Calculated properties

PBEsol gives GaGd3O6 in Cm, #8 a mass density of 7.139 g/cm^3, a mean nearest-neighbour (NN) spacing of 2.067 Å, a length of lattice vector a of 11.95 Å, a lattice constant b of 3.448 Å, a lattice parameter c of 7.400 Å and a β angle of the conventional unit cell of 103.4 degrees.

r2SCAN predicts that B2AsP in P-4m2, #115 has a mass density of 4.190 g/cm^3, a mean nearest-neighbour (NN) spacing of 2.000 Å, a length of lattice vector a of 3.292 Å, a lattice parameter c of 4.662 Å and a mean distance between the phosphorus site and the 4 closest atoms of 1.983 Å.

PBEsol predicts that WV4C5 in P-6m2 has a mass density of 7.989 g/cm^3, a mean nearest-neighbour (NN) spacing of 2.107 Å, a length of lattice vector a of 2.831 Å, a lattice parameter c of 13.41 Å and a mean distance between the vanadium site and the 6 closest atoms of 2.103 Å.

HSE06 gives ordered MgS0.2Te0.8 in R3m, #160 a mass density of 3.517 g/cm^3, a mean nearest-neighbour (NN) spacing of 2.686 Å, a length of lattice vector a of 4.451 Å, a lattice parameter c of 54.81 Å and a mean distance between the magnesium site and the 4 closest atoms of 2.734 Å.

PBEsol predicts that GaIr2Ti in P4/mmm, #123 has a mass density of 14.69 g/cm^3, a mean nearest-neighbour (NN) spacing of 2.640 Å, a length of lattice vector a of 2.898 Å, a lattice parameter c of 6.755 Å and a mean distance between the titanium site and the 12 closest atoms of 2.757 Å.

r2SCAN+D3(BJ) predicts that La4Te3SeS2 in Pm, #6 has a mass density of 5.165 g/cm^3, a mean nearest-neighbour (NN) spacing of 3.029 Å, a length of lattice vector a of 7.730 Å, a lattice constant b of 4.465 Å, a lattice parameter c of 10.39 Å and a β angle of the conventional unit cell of 104.1 degrees.

r2SCAN gives Al3AuCu2Zr3 in P-62m, #189 a mass density of 7.273 g/cm^3, a mean nearest-neighbour (NN) spacing of 2.630 Å, a length of lattice vector a of 6.625 Å, a lattice parameter c of 4.076 Å and a mean distance between the copper site and the 9 closest atoms of 2.727 Å.

r2SCAN gives NiRhMo2 in Pmmm, #47 a mass density of 10.67 g/cm^3, a mean nearest-neighbour (NN) spacing of 2.617 Å, a length of lattice vector a of 2.685 Å, a lattice constant b of 3.865 Å, a lattice parameter c of 5.300 Å and a mean distance between the rhodium site and the 12 closest atoms of 2.700 Å.

r2SCAN gives LaInTe2 in R3m, #160 a mass density of 5.530 g/cm^3, a mean nearest-neighbour (NN) spacing of 3.282 Å, a length of lattice vector a of 4.628 Å, a lattice parameter c of 24.72 Å and a mean distance between the lanthanum site and the 6 closest atoms of 3.244 Å.

r2SCAN gives IrTi3Nb2 in R-3m, #166 a mass density of 8.556 g/cm^3, a mean nearest-neighbour (NN) spacing of 2.705 Å, a length of lattice vector a of 5.351 Å, a lattice parameter c of 12.25 Å and a mean distance between the niobium site and the 16 closest atoms of 3.104 Å.

r2SCAN predicts that TiNbGe in I4/mmm, #139 has a mass density of 7.218 g/cm^3, a mean nearest-neighbour (NN) spacing of 2.652 Å, a length of lattice vector a of 3.668 Å, a lattice parameter c of 14.59 Å and a mean distance between the titanium site and the 12 closest atoms of 2.829 Å.

r2SCAN gives Pt4Ti3 in I4/mmm, #139 a mass density of 13.77 g/cm^3, a mean nearest-neighbour (NN) spacing of 2.632 Å, a length of lattice vector a of 3.347 Å and an average first-shell bond length around the Pt site of 2.872 Å.

r2SCAN predicts that MgLiFrTeSe in C222_1, #20 has a mass density of 4.768 g/cm^3, a mean nearest-neighbour (NN) spacing of 2.909 Å, a length of lattice vector a of 6.437 Å, a lattice constant b of 15.56 Å, a lattice parameter c of 6.410 Å and a mean distance between the magnesium site and the 8 closest atoms of 2.961 Å.

r2SCAN predicts that B4P2AsSb in P3m1, #156 has a mass density of 4.563 g/cm^3, a mean nearest-neighbour (NN) spacing of 2.027 Å, a length of lattice vector a of 3.367 Å, a lattice parameter c of 11.19 Å and a mean distance between the boron site and the 4 closest atoms of 2.076 Å.

r2SCAN gives ordered Ge0.75Sn0.25 in R-3m, #166 a mass density of 5.409 g/cm^3, a mean nearest-neighbour (NN) spacing of 2.494 Å, a length of lattice vector a of 4.179 Å, a lattice parameter c of 40.99 Å and a mean distance between the tin site and the 4 closest atoms of 2.656 Å.

r2SCAN predicts that AgZr4Mg in P4/mmm, #123 has a mass density of 6.160 g/cm^3, a mean nearest-neighbour (NN) spacing of 3.085 Å, a length of lattice vector a of 3.144 Å, a lattice parameter c of 13.56 Å and a mean distance between the silver site and the 12 closest atoms of 3.073 Å.

r2SCAN gives AuScMg2 in P4mm, #99 a mass density of 5.889 g/cm^3, a mean nearest-neighbour (NN) spacing of 2.914 Å, a length of lattice vector a of 3.446 Å, a lattice parameter c of 6.900 Å and a mean distance between the gold site and the 8 closest atoms of 2.882 Å.

PBEsol predicts that CuPt3Mn2 in P4/mmm, #123 has a mass density of 15.39 g/cm^3, a mean nearest-neighbour (NN) spacing of 2.647 Å, a length of lattice vector a of 2.748 Å, a lattice parameter c of 10.84 Å and a mean distance between the platinum site and the 12 closest atoms of 2.685 Å.

r2SCAN predicts that PtSnO4 in Fdd2, #43 has a mass density of 9.054 g/cm^3, a mean nearest-neighbour (NN) spacing of 2.015 Å, a length of lattice vector a of 9.254 Å, a lattice constant b of 9.342 Å, a lattice parameter c of 6.412 Å and an avg. distance from Pt to its 6 NNs of 2.023 Å.

PBEsol predicts that HfRhPdSn in F-43m has a mass density of 12.40 g/cm^3, a mean nearest-neighbour (NN) spacing of 2.803 Å, a length of lattice vector a of 6.474 Å and a mean distance between the palladium site and the 8 closest atoms of 2.803 Å.

r2SCAN gives zinc-blende Sn0.5Ge0.5 (-0.75% biaxial strain in the (110) plane) a mass density of 5.586 g/cm^3, a mean nearest-neighbour (NN) spacing of 2.639 Å, a shortest center-to-vertex distance in the Ge coordination polyhedron of 2.639 Å, a maximum distance from Ge to its first-shell neighbors of 2.648 Å and a strain perpendicular to the (110) plane of 0.393 %.

r2SCAN+rVV10 predicts that HgCP2 in P2_1/c, #14 has a mass density of 5.046 g/cm^3, a mean nearest-neighbour (NN) spacing of 1.834 Å, a length of lattice vector a of 6.064 Å, a lattice constant b of 7.499 Å, a lattice parameter c of 7.992 Å and a β angle of the conventional unit cell of 96.10 degrees.

In the lab, Cs2PoCl6 (Fm-3m) shows a density of 3.82 g/cm³ (face-centered cubic) and a = 10.59 Å (face-centered cubic). r2SCAN predicts that Cs2PoCl6 in Fm-3m, #225 has a mass density of 3.774 g/cm^3, a mean nearest-neighbour (NN) spacing of 2.869 Å, a length of lattice vector a of 10.66 Å and an average distance between each Cl atom and its closest neighbour of 2.612 Å.

r2SCAN gives Nb2AlC2 in Immm, #71 a mass density of 6.345 g/cm^3, a mean nearest-neighbour (NN) spacing of 2.147 Å, a length of lattice vector a of 3.141 Å, a lattice constant b of 4.388 Å, a lattice parameter c of 8.995 Å and a mean distance between the aluminum site and the 4 closest atoms of 2.135 Å.